Crystal & Space group & Case & Theory & Remark & Result \\
\hline
Au & No. 225 & freestanding 3.1 nm thick membrane with (111) surface orientation, made, thickness 13 ML, temperature 300 K, current direction [1-21] & PBEsol + non-self-consistent spin-orbit coupling on rescaled r2SCAN geometries & not checked against measurements & ballistic conductance per width (Fermi level shifted by -0.2 eV) 32.6 G₀/nm; ballistic conductance per width (Fermi level shifted by -0.1 eV) 33.4 G₀/nm; ballistic conductance per width (Fermi level shifted by +0.1 eV) 33.9 G₀/nm; ballistic conductance per width (Fermi level shifted by +0.2 eV) 34.1 G₀/nm \\
Al1 Ni1 & No. 221 & freestanding 1.07 nm thick membrane with (111) surface orientation, made, 13-atomic-layer slab, Al termination on both surfaces, ordered O overlayer adsorbed on the upper one at a coverage of 7.1 atoms/nm², 300 K, current ∥ [10-1] & RPBE on rescaled r2SCAN geometries & not checked against measurements & ballistic conductance per width (Fermi level shifted by -0.2 eV) 8.41 G₀/nm; ballistic conductance per width (Fermi level shifted by -0.1 eV) 8.19 G₀/nm; ballistic conductance per width (Fermi level shifted by +0.1 eV) 7.26 G₀/nm; ballistic conductance per width (Fermi level shifted by +0.2 eV) 7.55 G₀/nm \\
Al1 Ru1 & No. 221 & freestanding 0.63 nm thick membrane with (110) surface orientation, made, 3-atomic-layer slab, ordered F adsorption on the top side at a coverage of 7.9 × 10¹⁴ atoms/cm², conduction along [1-10] at 300 K & RPBE on rescaled r2SCAN geometries & not checked against measurements & ballistic conductance per width 5.33 G₀/nm; ballistic conductance per cross-sectional area 0.645 ×10¹⁵ S/m²; ratio to the bulk's ballistic conductance per area 0.486; ratio to the bulk's conductivity (at the same constant relaxation time) 0.262; ratio to the clean film's ballistic conductance (along the same crystal direction) 0.737 \\
Mo1 Si2 & No. 139 & freestanding 0.23 nm thick membrane with (110) surface orientation, made, 1-atomic-layer slab, [1-10] transport direction, 300 K & DFT (r2SCAN) & not checked against measurements; magnetic here, unlike the bulk, perhaps spuriously & ballistic conductance per width 4.90 G₀/nm; ballistic conductance per cross-sectional area 1.68 ×10¹⁵ S/m²; ratio to the bulk's ballistic conductance per area 14.9; ratio to the bulk's conductivity (at the same constant relaxation time) 21.7; share of the ballistic conductance in the majority spin channel 45 % \\
Ag & No. 225 & freestanding 1.23 nm thick membrane with (100) surface orientation, made, thickness 6 ML, temperature 300 K, current direction [011] & DFT (r2SCAN) & not checked against measurements & ballistic conductance per width (Fermi level shifted by -0.2 eV) 13.6 G₀/nm; ballistic conductance per width (Fermi level shifted by -0.1 eV) 13.5 G₀/nm; ballistic conductance per width (Fermi level shifted by +0.1 eV) 13.6 G₀/nm; ballistic conductance per width (Fermi level shifted by +0.2 eV) 14.2 G₀/nm \\
Cu & No. 225 & freestanding 0.72 nm thick membrane with (100) surface orientation, made, 4-atomic-layer slab, ordered N adsorption on the top side at a coverage of 7.8 × 10¹⁴ atoms/cm², conduction along [001] at 300 K & DFT (r2SCAN) & not checked against measurements; the adsorbed layer is unstable against desorbing as molecules & ballistic conductance per width 5.15 G₀/nm; ballistic conductance per cross-sectional area 0.558 ×10¹⁵ S/m²; ratio to the bulk's ballistic conductance per area 0.504; ratio to the bulk's conductivity (at the same constant relaxation time) 0.330; ratio to the clean film's ballistic conductance (along the same crystal direction) 0.498 \\
Al & No. 225 & freestanding 5.07 nm thick membrane with (111) surface orientation, made, thickness 22 ML, temperature 300 K, current direction [10-1] & PBEsol on rescaled r2SCAN geometries & not checked against measurements & ballistic conductance per width 78.9 G₀/nm; ballistic conductance per cross-sectional area 1.20 ×10¹⁵ S/m²; ratio to the bulk's ballistic conductance per area 0.823; ratio to the bulk's conductivity (at the same constant relaxation time) 0.679 \\
CoAl & Pm-3m & free-standing 1.2 nm thick (110) film, 6 atomic layers, with 8.9 N atoms/nm² adsorbed in an ordered layer on the top face, 300 K, current along [1-10] & RPBE on rescaled PBEsol geometries & not checked against measurements & ballistic conductance per width 4.37 G₀/nm; ballistic conductance per cross-sectional area 0.278 ×10¹⁵ S/m²; ratio to the bulk's ballistic conductance per area 0.664; ratio to the bulk's conductivity (at the same constant relaxation time) 0.398; ratio to the clean film's ballistic conductance (along the same crystal direction) 0.677 \\
Mo & Im-3m & free-standing 0.89 nm thick (110) film, 4 atomic layers, 300 K, current along [001] & PBEsol on rescaled r2SCAN geometries & not checked against measurements & ballistic conductance per width (Fermi level shifted by -0.2 eV) 18.8 G₀/nm; ballistic conductance per width (Fermi level shifted by -0.1 eV) 19.5 G₀/nm; ballistic conductance per width (Fermi level shifted by +0.1 eV) 21.4 G₀/nm; ballistic conductance per width (Fermi level shifted by +0.2 eV) 22.3 G₀/nm \\
TiSi2 & Fddd & free-standing 1.7 nm thick (001) film, with a the shortest axis and c the longest, 8 atomic layers, with 5.1 F atoms/nm² adsorbed in an ordered layer on the top face, 300 K, current along [1-10] & PBEsol on rescaled r2SCAN geometries & not checked against measurements & ballistic conductance per width (Fermi level shifted by -0.2 eV) 10.8 G₀/nm; ballistic conductance per width (Fermi level shifted by -0.1 eV) 9.84 G₀/nm; ballistic conductance per width (Fermi level shifted by +0.1 eV) 9.37 G₀/nm; ballistic conductance per width (Fermi level shifted by +0.2 eV) 9.64 G₀/nm \\
MoP & P-6m2 & free-standing 1.75 nm thick (0001) film, 11 atomic layers, both faces Mo-terminated, with 5.5 N atoms/nm² adsorbed in an ordered layer on the top face, 300 K, current along [1-100] & DFT (r2SCAN) & not checked against measurements & ballistic conductance per width 10.0 G₀/nm; ballistic conductance per cross-sectional area 0.443 ×10¹⁵ S/m²; ratio to the bulk's ballistic conductance per area 0.747; ratio to the bulk's conductivity (at the same constant relaxation time) 0.405; ratio to the clean film's ballistic conductance (along the same crystal direction) 0.786 \\
Ir & No. 225 & freestanding 0.27 nm thick membrane with (110) surface orientation, made, thickness 2 ML, temperature 300 K, current direction [001] & RPBE on rescaled r2SCAN geometries & not checked against measurements & ballistic conductance per width (Fermi level shifted by -0.2 eV) 4.53 G₀/nm; ballistic conductance per width (Fermi level shifted by -0.1 eV) 4.34 G₀/nm; ballistic conductance per width (Fermi level shifted by +0.1 eV) 5.04 G₀/nm; ballistic conductance per width (Fermi level shifted by +0.2 eV) 5.44 G₀/nm \\
Rh & No. 225 & freestanding 1.71 nm thick membrane with (100) surface orientation, made, thickness 9 ML, temperature 300 K, current direction [011] & DFT (r2SCAN) & not checked against measurements & ballistic conductance per width (Fermi level shifted by -0.2 eV) 40.1 G₀/nm; ballistic conductance per width (Fermi level shifted by -0.1 eV) 37.9 G₀/nm; ballistic conductance per width (Fermi level shifted by +0.1 eV) 40.6 G₀/nm; ballistic conductance per width (Fermi level shifted by +0.2 eV) 40.3 G₀/nm \\
Ru & P63/mmc & free-standing 1.07 nm thick (0001) film, 5 atomic layers, with 7.9 N atoms/nm² adsorbed in an ordered layer on the top face, 300 K, current along [11-20] & RPBE on rescaled r2SCAN geometries & not checked against measurements & ballistic conductance per width 17.0 G₀/nm; ballistic conductance per cross-sectional area 1.22 ×10¹⁵ S/m²; ratio to the bulk's ballistic conductance per area 0.851; ratio to the bulk's conductivity (at the same constant relaxation time) 0.568; ratio to the clean film's ballistic conductance (along the same crystal direction) 0.702 \\
As1 Nb1 & No. 109 & freestanding 1.18 nm thick membrane with (001) surface orientation, made, Nb-terminated upper face, dissimilar lower face, 8 atomic layers, 300 K, current flow along the in-plane <100> axis of lower conductance & PBEsol on rescaled r2SCAN geometries & not checked against measurements & ballistic conductance per width 5.51 G₀/nm; ballistic conductance per cross-sectional area 0.366 ×10¹⁵ S/m²; ratio to the bulk's ballistic conductance per area 6.73; ratio to the bulk's conductivity (at the same constant relaxation time) 4.20; share of the ballistic conductance in the majority spin channel 51 % \\
Mo3 Si1 & No. 223 & freestanding 0.78 nm thick membrane with (110) surface orientation, made, 9 atomic layers thick, Si-terminated top and bottom, current in the [1-10] direction at 300 K & DFT (r2SCAN) & not checked against measurements & ballistic conductance per width (Fermi level shifted by -0.2 eV) 5.04 G₀/nm; ballistic conductance per width (Fermi level shifted by -0.1 eV) 5.54 G₀/nm; ballistic conductance per width (Fermi level shifted by +0.1 eV) 3.88 G₀/nm; ballistic conductance per width (Fermi level shifted by +0.2 eV) 4.25 G₀/nm \\
Co1 Si2 & No. 225 & freestanding 1.84 nm thick membrane with (111) surface orientation, made, [10-1] transport at 300 K, 18 atomic layers, two Si-terminated surfaces with an as-cut outer Si–Co interlayer distance of 0.77 Å & DFT (r2SCAN) & not checked against measurements & ballistic conductance per width 19.4 G₀/nm; ballistic conductance per cross-sectional area 0.818 ×10¹⁵ S/m²; ratio to the bulk's ballistic conductance per area 1.02; ratio to the bulk's conductivity (at the same constant relaxation time) 0.776 \\
Al1 Rh1 & No. 221 & freestanding 3.13 nm thick membrane with (100) surface orientation, made, 21 atomic layers thick, Al-terminated top and bottom, current in the [011] direction at 300 K & RPBE on rescaled r2SCAN geometries & not checked against measurements & ballistic conductance per width (Fermi level shifted by -0.2 eV) 16.2 G₀/nm; ballistic conductance per width (Fermi level shifted by -0.1 eV) 17.8 G₀/nm; ballistic conductance per width (Fermi level shifted by +0.1 eV) 22.3 G₀/nm; ballistic conductance per width (Fermi level shifted by +0.2 eV) 26.2 G₀/nm \\
Ta & No. 229 & freestanding 1.17 nm thick membrane with (110) surface orientation, made, 5-atomic-layer slab, ordered Cl adsorption on the top side at a coverage of 6.5 × 10¹⁴ atoms/cm², conduction along [001] at 300 K & PBEsol on rescaled r2SCAN geometries & not checked against measurements & ballistic conductance per width (Fermi level shifted by -0.2 eV) 22.4 G₀/nm; ballistic conductance per width (Fermi level shifted by -0.1 eV) 22.3 G₀/nm; ballistic conductance per width (Fermi level shifted by +0.1 eV) 20.6 G₀/nm; ballistic conductance per width (Fermi level shifted by +0.2 eV) 19.8 G₀/nm \\
RuSi & Pm-3m & free-standing 1.02 nm thick (100) film, 7 atomic layers, both faces Si-terminated, 300 K, current along [011] & PBEsol + non-self-consistent spin-orbit coupling on rescaled r2SCAN geometries & not checked against measurements; functionals differ widely on its moments & ballistic conductance per width (Fermi level shifted by -0.2 eV) 8.84 G₀/nm; ballistic conductance per width (Fermi level shifted by -0.1 eV) 10.3 G₀/nm; ballistic conductance per width (Fermi level shifted by +0.1 eV) 10.2 G₀/nm; ballistic conductance per width (Fermi level shifted by +0.2 eV) 10.2 G₀/nm \\
Al3 Sc1 & No. 221 & freestanding 3.07 nm thick membrane with (111) surface orientation, made, thickness 13 ML, temperature 300 K, current direction [10-1] & PBEsol on rescaled r2SCAN geometries & not checked against measurements & ballistic conductance per width 15.0 G₀/nm; ballistic conductance per cross-sectional area 0.381 ×10¹⁵ S/m²; ratio to the bulk's ballistic conductance per area 0.662; ratio to the bulk's conductivity (at the same constant relaxation time) 0.459 \\
Ni1 Si1 & No. 62 & freestanding 2.34 nm thick membrane with (010) surface orientation, made, thickness 14 ML, temperature 300 K, current direction [100] & RPBE on rescaled r2SCAN geometries & not checked against measurements & ballistic conductance per width (Fermi level shifted by -0.2 eV) 15.1 G₀/nm; ballistic conductance per width (Fermi level shifted by -0.1 eV) 15.9 G₀/nm; ballistic conductance per width (Fermi level shifted by +0.1 eV) 17.4 G₀/nm; ballistic conductance per width (Fermi level shifted by +0.2 eV) 18.5 G₀/nm \\
Al2 Cu1 & No. 140 & freestanding 3.11 nm thick membrane with (110) surface orientation, made, [001] transport at 300 K, 29-atomic-layer slab with two Al-terminated surfaces, each cleaved 1.35 Å above the underlying Al layer & DFT (r2SCAN) & not checked against measurements & ballistic conductance per width (Fermi level shifted by -0.2 eV) 32.8 G₀/nm; ballistic conductance per width (Fermi level shifted by -0.1 eV) 35.1 G₀/nm; ballistic conductance per width (Fermi level shifted by +0.1 eV) 35.6 G₀/nm; ballistic conductance per width (Fermi level shifted by +0.2 eV) 34.6 G₀/nm \\
Nb & Im-3m & free-standing 0.47 nm thick (110) film, 2 atomic layers, 300 K, current along [001] & PBEsol + non-self-consistent spin-orbit coupling on rescaled r2SCAN geometries & not checked against measurements & ballistic conductance per width (Fermi level shifted by -0.2 eV) 12.4 G₀/nm; ballistic conductance per width (Fermi level shifted by -0.1 eV) 13.0 G₀/nm; ballistic conductance per width (Fermi level shifted by +0.1 eV) 11.6 G₀/nm; ballistic conductance per width (Fermi level shifted by +0.2 eV) 11.0 G₀/nm \\
Ru2 Si1 & No. 62 & freestanding 0.99 nm thick membrane with (001) surface orientation, made, [100] transport at 300 K, 16 atomic layers, two Si-terminated surfaces with an as-cut outer Si–Ru interlayer distance of 0.24 Å & PBEsol + non-self-consistent spin-orbit coupling on rescaled r2SCAN geometries & not checked against measurements & ballistic conductance per width (Fermi level shifted by -0.2 eV) 4.59 G₀/nm; ballistic conductance per width (Fermi level shifted by -0.1 eV) 4.94 G₀/nm; ballistic conductance per width (Fermi level shifted by +0.1 eV) 5.03 G₀/nm; ballistic conductance per width (Fermi level shifted by +0.2 eV) 5.10 G₀/nm \\
W & No. 229 & freestanding 0.67 nm thick membrane with (110) surface orientation, made, 3-atomic-layer slab, ordered F adsorption on the top side at a coverage of 7 × 10¹⁴ atoms/cm², conduction along [1-1-1] at 300 K & RPBE on rescaled r2SCAN geometries & not checked against measurements & ballistic conductance per width 8.07 G₀/nm; ballistic conductance per cross-sectional area 0.922 ×10¹⁵ S/m²; ratio to the bulk's ballistic conductance per area 1.07; ratio to the bulk's conductivity (at the same constant relaxation time) 0.676; ratio to the clean film's ballistic conductance (along the same crystal direction) 0.668 \\
Ni1 Si2 & No. 225 & freestanding 2.18 nm thick membrane with (111) surface orientation, made, [1-21] transport at 300 K, 21 atomic layers, two Si-terminated surfaces with an as-cut outer Si–Ni interlayer distance of 0.78 Å & PBEsol on rescaled r2SCAN geometries & not checked against measurements & ballistic conductance per width (Fermi level shifted by -0.2 eV) 12.7 G₀/nm; ballistic conductance per width (Fermi level shifted by -0.1 eV) 13.2 G₀/nm; ballistic conductance per width (Fermi level shifted by +0.1 eV) 15.7 G₀/nm; ballistic conductance per width (Fermi level shifted by +0.2 eV) 17.1 G₀/nm \\
C1 W1 & No. 187 & freestanding 1.77 nm thick membrane with (10-10) surface orientation, made, asymmetric slab of 14 atomic layers, C-terminated top surface, T = 300 K, transport along [1-210] & PBEsol + non-self-consistent spin-orbit coupling on rescaled r2SCAN geometries & not checked against measurements; functionals differ widely on its moments & ballistic conductance per width (Fermi level shifted by -0.2 eV) 15.3 G₀/nm; ballistic conductance per width (Fermi level shifted by -0.1 eV) 14.8 G₀/nm; ballistic conductance per width (Fermi level shifted by +0.1 eV) 11.3 G₀/nm; ballistic conductance per width (Fermi level shifted by +0.2 eV) 10.0 G₀/nm \\
PtSi & Pnma & free-standing 1.19 nm thick (001) film, 16 atomic layers, both faces Si-terminated and cut 0.66 Å above the next Pt layer, 300 K, current along [010] & RPBE on rescaled r2SCAN geometries & not checked against measurements & ballistic conductance per width (Fermi level shifted by -0.2 eV) 7.99 G₀/nm; ballistic conductance per width (Fermi level shifted by -0.1 eV) 7.54 G₀/nm; ballistic conductance per width (Fermi level shifted by +0.1 eV) 7.18 G₀/nm; ballistic conductance per width (Fermi level shifted by +0.2 eV) 8.52 G₀/nm \\
N1 Ta1 & No. 187 & freestanding 1.88 nm thick membrane with (0001) surface orientation, made, 13 atomic layers thick, Ta-terminated top and bottom, current in the [11-20] direction at 300 K & RPBE on rescaled r2SCAN geometries & not checked against measurements; functionals differ widely on its moments & ballistic conductance per width 8.90 G₀/nm; ballistic conductance per cross-sectional area 0.364 ×10¹⁵ S/m²; ratio to the bulk's ballistic conductance per area 8.81; ratio to the bulk's conductivity (at the same constant relaxation time) 7.66 \\
Al1 Mo3 & No. 223 & freestanding 0.43 nm thick membrane with (100) surface orientation, made, 3-atomic-layer film at 300 K, mixed Al–Mo termination at each surface, current flow along the less conducting <100> direction in the film plane & PBEsol on rescaled r2SCAN geometries & not checked against measurements; functionals differ widely on its moments & ballistic conductance per width 5.26 G₀/nm; ballistic conductance per cross-sectional area 0.948 ×10¹⁵ S/m²; ratio to the bulk's ballistic conductance per area 1.70; ratio to the bulk's conductivity (at the same constant relaxation time) 1.30 \\